wurtzite GaN (P63mc, No. 186), iridium at an interstitial site, charge 0, spin 1/2, about Cs symmetry, nucleus: Ga with 4 N at 1.95 to 1.99 Å and 1 Ir at 2.58 Å, 2.58 Å from the atom with the most spin, mean of 2 alike by HSE06 (remark: the isotropic part lacks core polarization) -> principal value of A(⁶⁹Ga) closest to zero -10.8 MHz, intermediate-magnitude principal value of the ⁶⁹Ga hyperfine tensor -12.3 MHz, ⁶⁹Ga principal hyperfine coupling constant (largest in magnitude) -12.9 MHz
monoclinic Ga2O3, rhodium on the gallium site, charge +1, spin 1/2, on the Ga site with 6 O at a mean 2.00 Å, about Cs symmetry, nucleus: Ga with 6 O at 1.92 to 2.10 Å, 3.08 Å from the atom with the most spin, mean of 2 alike by HSE06 (remark: the isotropic part lacks core polarization) -> principal value of A(⁶⁹Ga) closest to zero -7.05 MHz, intermediate-magnitude principal value of the ⁶⁹Ga hyperfine tensor -8.33 MHz, ⁶⁹Ga principal hyperfine coupling constant (largest in magnitude) -8.45 MHz
zinc blende GaAs (F-43m, No. 216), hydrogen at an interstitial site complexed with sulfur on the arsenic site, charge +1, spin 1/2, about C3v symmetry, nucleus: Ga with 1 H at 1.76 Å and 3 As at 2.42 Å, 3.36 Å from the atom with the most spin by HSE06 (remark: this charge is never the stable one; the isotropic part lacks core polarization) -> principal value of A(⁶⁹Ga) closest to zero 333 MHz, intermediate-magnitude principal value of the ⁶⁹Ga hyperfine tensor 333 MHz, ⁶⁹Ga principal hyperfine coupling constant (largest in magnitude) 601 MHz